DFT results

SG4 predicts that the (001) surface of Nb2W2Mo3 in C2/m (14.1 Å film) has a density of states within about 0.2 eV of the Fermi level of 0.719 states/eV per atom.

r2SCAN+SOC gives Hf5CuZn4 intermetallic in P4/mmm, tetragonal a density of states within about 0.2 eV of the Fermi level of 0.672 states/eV per atom.

DFT (LDA) gives Heusler TiNi2Ga in Fm-3m, cubic a density of states within about 0.2 eV of the Fermi level of 0.842 states/eV per atom and a mean Fermi velocity of 2.749 10⁵ m/s.

DFT-HSE06 predicts that the (010) surface of Sc6Te2Se in C2/m, monoclinic (5.7 Å film) has a density of states within about 0.2 eV of the Fermi level of 0.600 states/eV per atom.

DFT-r2SCAN gives the (100) surface of Cu7GaSi2 (copper gallium silicide) in I4/mmm, tetragonal (5.9 Å film) a density of states within about 0.2 eV of the Fermi level of 0.286 states/eV per atom.

DFT-PBEsol predicts that a (010)-oriented film of V3W3Cr2 intermetallic (about 8 Å thick ({110} on the underlying tetragonal axes), with Mo for the outermost V) has a density of states within about 0.2 eV of the Fermi level of 0.804 states/eV per atom.

DFT-PBEsol predicts that the (10-10) surface of NbCr2 in P63/mmc (4.2 Å film) has a density of states within about 0.2 eV of the Fermi level of 1.392 states/eV per atom.

DFT-HSE06 predicts that the (101) surface of Y2Sb (yttrium antimonide) in P4/nmm, tetragonal (11.7 Å film) has a density of states within about 0.2 eV of the Fermi level of 0.884 states/eV per atom.

WC gives MnRhTe (manganese rhodium telluride) in F-43m, cubic a density of states within about 0.2 eV of the Fermi level of 0.411 states/eV per atom, a mean Fermi velocity of 5.051 10⁵ m/s, a spin polarisation near the Fermi level of 90.48 % and a largest spin moment on one atom of 3.800 μB.

r2SCAN+SOC predicts that the (010) surface of Ti2HfMoC4 (titanium hafnium molybdenum carbide) in C2/m, monoclinic (6.2 Å film) has a density of states within about 0.2 eV of the Fermi level of 0.343 states/eV per atom.

DFT-PBEsol gives the (110) surface of FeB-type titanium monoboride (6.8 Å film) a density of states within about 0.2 eV of the Fermi level of 0.699 states/eV per atom.

DFT-HSE06 predicts that Ti3MoRh2 in P4/mmm has a density of states within about 0.2 eV of the Fermi level of 0.456 states/eV per atom.